When tetragonal CaMgSn2P4 (I-4) is calculated with LDA, the hole effective mass (harmonic mean over directions) is 0.351 m_e.